Q: What does r²SCAN give for GB diffusion of Hf in the Σ5 (210)[001] symmetric tilt GB of fcc Rh (remark: this method missed its lab check)?
A: The E_seg relative to the most stable bulk Rh site (negative = bound) is -0.45 eV.